[SCAN] ordered Ta₁.₅Nb₀.₅C (P2₁/m) (remark: doubtful: it includes the strain energy of another functional's geometry): ΔE_f = -0.62 eV/atom
[PBEsol] GaSc₂YN₄ (Cm) (remark: doubtful): effective mass of electrons = 0.32 m₀